{"formula": "SrAg2GeS4", "sg": "Pmn21", "case": "(010) surface, 13.0 Å film", "xc": "HSE06", "ionization energy [eV]": 6.38}
{"formula": "FrRbCu2Te2", "sg": "Cm", "case": "(010) surface, 4.3 Å film", "xc": "r2SCAN+rVV10", "ionization energy [eV]": 4.19}
{"formula": "In₂AlAs₃ (110) surface", "sg": "Cmc2₁", "case": "thickness t = 4.1 Å", "xc": "optB88-vdW", "ionization energy [eV]": 5.65}
{"formula": "YPdAs (112̄0) surface", "sg": "P6₃mc", "case": "thickness t = 6.4 Å", "xc": "r²SCAN", "ionization energy [eV]": 4.20}
{"formula": "Hf₂PtSe₃Te₃", "case": "free-standing 2D crystal", "xc": "LDA", "ionization energy [eV]": 5.08}
{"formula": "alpha-Rb2Te", "sg": "Pnma", "case": "(010) surface, 8.2 Å film", "xc": "r2SCAN+D3(BJ)-ATM", "ionization energy [eV]": 3.51, "experiment": "Rb2Te (phase not stated): ionisation energy = 3.7 eV (photoemission threshold)"}
{"formula": "Sn₂S₃Te", "sg": "C2/m", "case": "free-standing 2D crystal, layer number N = 1", "xc": "HSE06+D3", "ionization energy [eV]": 6.41}
{"formula": "Sr₂SnS₃ (001) surface", "sg": "C2/c", "case": "thickness t = 4.0 Å", "xc": "optB88-vdW", "ionization energy [eV]": 4.02}
{"formula": "InSb₃S₆", "sg": "P2₁/m", "case": "free-standing 2D crystal, layer number N = 1", "xc": "rVV10", "ionization energy [eV]": 5.75}
{"formula": "Rh2O3(II)-type Ga₂O₃ (010) surface", "case": "thickness t = 10.0 Å", "xc": "r²SCAN", "ionization energy [eV]": 6.93}
{"formula": "HfSnPtSe₆", "sg": "Cm", "case": "free-standing 2D crystal, layer number N = 1", "xc": "rVV10", "ionization energy [eV]": 5.73}
{"formula": "YScCu₂O₄ (112̄0) surface", "sg": "P3̄m1", "case": "thickness t = 8.4 Å", "xc": "HSE06", "ionization energy [eV]": 4.75}